According to DD-PBE0 on HSE06 geometries, calcium on the gallium site (CaGa) in wurtzite gallium nitride (charge +1, spin 1, about Cs symmetry, nucleus: Ga with 4 N at 1.93 to 1.95 Å, 3.4 Å from the atom with the most spin, mean of 2 alike) (remark: the isotropic part lacks core polarization) has an isotropic ⁶⁹Ga hyperfine coupling a of -7.83 MHz and an axial ⁶⁹Ga hyperfine coupling b (A∥ = a + 2b) of 0.27 MHz.
At the DD-PBE0 on HSE06 geometries level, a defect pair of nitrogen on the arsenic site and sulfur on the arsenic site (NAs–SAs) in zincblende gallium arsenide (space group F-43m, #216) (charge 0, spin 1/2, about Cs symmetry, nucleus: Ga with 1 N at 2.05 Å and 3 As at 2.48 to 2.51 Å, 3.38 Å from the atom with the most spin) (remark: this charge is never the stable one; probably depends on the cell's size; the isotropic part lacks core polarization) shows an isotropic ⁶⁹Ga hyperfine coupling a of 312 MHz and an axial ⁶⁹Ga hyperfine coupling b (A∥ = a + 2b) of 5.33 MHz.
At the PBEsol on HSE06 geometries level, a defect pair of iron on the gallium site and zinc on the gallium site (FeGa–ZnGa) in β-gallium oxide (space group C2/m, #12) (charge 0, spin 2, on the Ga site with 4 O at a mean 1.84 Å and the Ga site with 6 O at a mean 2.00 Å, about C1 symmetry, nucleus: Ga with 6 O at 1.92 to 2.06 Å, 3.07 Å from the atom with the most spin) (remark: the isotropic part lacks core polarization) shows an isotropic ⁶⁹Ga hyperfine coupling a of 12.6 MHz and an axial ⁶⁹Ga hyperfine coupling b (A∥ = a + 2b) of 1.41 MHz.
According to HSE06, Cd on Ga's site next to a vacancy of P in zinc-blende GaP (space group F-43m) (charge +1, spin 1/2, about Cs symmetry, nucleus: Ga with 4 P at 2.36 to 2.39 Å, 3.68 Å from the atom with the most spin, mean of 2 alike, the lower in isotropic coupling's size of 2 such) (remark: this charge is never the stable one; the isotropic part lacks core polarization) has an isotropic ⁶⁹Ga hyperfine coupling a of 16.5 MHz and an axial ⁶⁹Ga hyperfine coupling b (A∥ = a + 2b) of 1.92 MHz.
According to PBEsol on HSE06 geometries, a defect pair of gallium on the hafnium site and yttrium on the zirconium site (GaHf–YZr) in HZO (space group Pc, #7) (polar orthorhombic phase, Hf and Zr in alternate (001) planes, charge -1, spin 1/2, about C1 symmetry, nucleus: Ga with 6 O at 1.98 to 2.06 Å, part of the defect, 2.0 Å from the atom with the most spin) (remark: this charge is never the stable one; the isotropic part lacks core polarization) has an isotropic ⁶⁹Ga hyperfine coupling a of -76.0 MHz and an axial ⁶⁹Ga hyperfine coupling b (A∥ = a + 2b) of 0.65 MHz.
According to DD-PBE0 on HSE06 geometries, a defect pair of gallium on a lattice site and the manganese interstitial (Ga_Si–Mn_i) in diamond cubic silicon (charge 0, spin 2, about Cs symmetry, nucleus: Ga with 4 Si at 2.34 to 2.47 Å and 1 Mn at 2.49 Å, part of the defect, 2.49 Å from the atom with the most spin) (remark: the isotropic part lacks core polarization) has an isotropic ⁶⁹Ga hyperfine coupling a of -18.0 MHz and an axial ⁶⁹Ga hyperfine coupling b (A∥ = a + 2b) of -3.42 MHz.